{"formula": "NiCoFe₂Ge₈", "sg": "Immm, No. 71", "xc": "DFT-HSE06", "remark": "doubtful", "energy of mixing from FeCoGe4 and FeNiGe4 in the Cmmm structure [meV/atom]": 13.91}